First-principles data

According to HSE06, HgW2AsS3 (P-6m2, No. 187) has a magnetic moment of 0.00 μB per atom.

At the r2SCAN+rVV10 level, MnBr3 (P-1) shows a density-of-states mass of the electrons of 7.33 mₑ, an electron mass in the lightest direction of 1.83 mₑ, an electrons' distance to the next band at their edge of 1.78 eV, a density-of-states mass of the holes of 13.46 mₑ, a hole mass in the lightest direction of 3.91 mₑ and a hole mass in the heaviest direction of 13.06 mₑ.